First-principles data

## alpha-tellurium dioxide, Cd$_{\mathrm{Te}}$ center
r²SCAN results
remark: this charge state isn't settled
Bader charge of the Cd atom (defect charge 0): 1.41 e
Bader charge of the Cd atom (defect charge -2): 1.38 e